DFT results

* S on the Si site at the (111) twin boundary in MnP-type NiSi, 0.88 solute atoms per nm²: RPBE (remark: not checked against measurements) energy of segregation from the same kind of site in bulk NiSi to the most stable site (negative if bound) -0.49 eV